Computed values

formula	case	method	remark	result
InGaZnO₄ in a low-density amorphous state at 5.24 g/cm³	Zn atom (bonded to 4 O; 3.02 Å from the defect) at interstitial H (charge +1; as a hydroxyl; nearest metals In at 2.8 Å, Zn at 2.9 Å, In at 3.0 Å, Zn at 3.0 Å and In at 3.1 Å)	LAK on r²SCAN geometries	such values missed their lab check; a learned potential made the glass; includes a lasting rearrangement of the glass	⁶⁷Zn C_Q 30.8 MHz
amorphous In-Ga-Zn oxide (In:Ga:Zn = 2:1:1)	Zn atom (bonded to 5 O; 3.67 Å from the defect) at interstitial H (charge -1; as H on metal; nearest metals In at 1.8 Å, In at 1.9 Å, Ga at 2.8 Å, In at 3.4 Å and Ga at 3.5 Å)	r2SCAN meta-GGA	such values missed their lab check; a learned potential made the glass; usually not the lowest form at this charge	⁶⁷Zn C_Q -38.4 MHz; EFG asymmetry parameter η 0.60
amorphous indium gallium zinc oxide with an atomic ratio of In:Ga:Zn = 1:1:2	Zn atom (bonded to 4 O; to 5 O without the defect; 2.40 Å from the defect) at an O vacancy holding one H (charge +1; as H on metal; the missing O was bonded to 1 In, 1 Ga and 1 Zn; nearest metals Ga at 1.6 Å, In at 2.1 Å, Zn at 2.4 Å, Zn at 3.2 Å and Zn at 3.3 Å)	r2SCAN meta-GGA	such values missed their lab check; a learned potential made the glass	⁶⁷Zn C_Q 31.5 MHz; EFG asymmetry parameter η 0.61
amorphous indium gallium zinc oxide with an atomic ratio of In:Ga:Zn = 1:1:4	Zn atom (bonded to 4 O at 1.92 to 2.08 Å), defect-free, melt-quenched sample 1	r²SCAN with semicore states	such values missed their lab check; a learned potential made the glass	⁶⁷Zn C_Q 27.9 MHz
amorphous indium gallium zinc oxide with an atomic ratio of In:Ga:Zn = 5:1:6	Zn atom (bonded to 4 O; 2.51 Å from the defect) at interstitial H (charge +1; as a hydroxyl; nearest metals Zn at 2.5 Å, In at 2.6 Å, In at 2.7 Å, In at 3.1 Å and Ga at 3.2 Å)	HSE06 on r²SCAN geometries	such values missed their lab check; a learned potential made the glass	⁶⁷Zn C_Q 26.9 MHz
amorphous indium gallium zinc oxide with an atomic ratio of In:Ga:Zn = 2:1:3	Zn atom (neighbours O at 1.89, 1.96 and 1.97 Å; H at 1.74 Å; nearest metal Zn at 2.96 Å; 1.74 Å from the defect) at an O vacancy holding one H (charge +1; as H on metal; the missing O was bonded to 2 In and 2 Zn; nearest metals In at 1.9 Å, Zn at 1.9 Å, In at 2.4 Å, Zn at 2.4 Å and Zn at 3.7 Å)	HSE06 on r²SCAN geometries	such values missed their lab check; a learned potential made the glass	⁶⁷Zn C_Q 24.9 MHz; EFG asymmetry parameter η 0.76
amorphous indium gallium zinc oxide with an atomic ratio of In:Ga:Zn = 1:3:6	Zn atom (bonded to 4 O at 1.92 to 2.05 Å), defect-free, melt-quenched sample 2	r2SCAN meta-GGA	such values missed their lab check; a learned potential made the glass	⁶⁷Zn C_Q 16.8 MHz; EFG asymmetry parameter η 0.87
amorphous In-Ga-Zn oxide (In:Ga:Zn = 1:2:1)	Zn atom (bonded to 4 O; 2.70 Å from the defect) at interstitial H (charge -1; as H on metal; nearest metals Ga at 1.7 Å, Zn at 1.7 Å, Ga at 2.5 Å, Zn at 2.7 Å and Ga at 3.0 Å)	r2SCAN meta-GGA	such values missed their lab check; a learned potential made the glass; usually not the lowest form at this charge; includes a lasting rearrangement of the glass; the sign means little, as η is near 1	⁶⁷Zn C_Q 22.0 MHz; EFG asymmetry parameter η 0.92
amorphous indium gallium zinc oxide with an atomic ratio of In:Ga:Zn = 1:3:2	Zn atom (bonded to 4 O; 2.74 Å from the defect) at an O vacancy (charge +2; the missing O was bonded to 3 Ga; nearest metals Ga at 1.9 Å, Ga at 1.9 Å, Ga at 2.4 Å, Zn at 2.7 Å and Zn at 3.1 Å)	HSE06 on r²SCAN geometries	such values missed their lab check; a learned potential made the glass	⁶⁷Zn C_Q -22.9 MHz
amorphous In-Zn-O with In:Zn = 1:3	Zn atom (bonded to 4 O; 3.40 Å from the defect) (the higher in coupling of 2 such) at an O vacancy (charge 0; the missing O was bonded to 1 In and 3 Zn; nearest metals Zn at 1.6 Å, Zn at 1.8 Å, In at 1.9 Å, Zn at 3.1 Å and Zn at 3.2 Å)	LAK on r²SCAN geometries	such values missed their lab check; a learned potential made the glass; it may ionize in a larger cell; the sign means little, as η is near 1	⁶⁷Zn C_Q 17.1 MHz
amorphous Ga-Zn-O with Ga:Zn = 1:5	Zn atom (with a share of the trapped electrons; neighbours O at 2.05, 2.07 and 2.21 Å; nearest metal Zn at 2.50 Å; 2.33 Å from the defect) at interstitial H (charge -1; as a hydroxyl; nearest metals Zn at 2.3 Å, Zn at 2.4 Å, Ga at 2.5 Å, Zn at 2.5 Å and Zn at 2.6 Å)	r2SCAN meta-GGA	such values missed their lab check; a learned potential made the glass; it may ionize in a larger cell; metals trap two of the electrons, and in HSE06 such forms are almost never as stable as charge +1; includes a lasting rearrangement of the glass	⁶⁷Zn C_Q 21.6 MHz; EFG asymmetry parameter η 0.74
amorphous indium gallium zinc oxide with an atomic ratio of In:Ga:Zn = 3:1:2	Zn atom (bonded to 4 O; 3.64 Å from the defect) at an O vacancy (charge +2; the missing O was bonded to 1 In, 1 Ga and 2 Zn; nearest metals Zn at 2.0 Å, Zn at 2.3 Å, In at 2.6 Å, Ga at 2.6 Å and In at 3.3 Å)	HSE06 on r²SCAN geometries	such values missed their lab check; a learned potential made the glass	⁶⁷Zn C_Q -6.3 MHz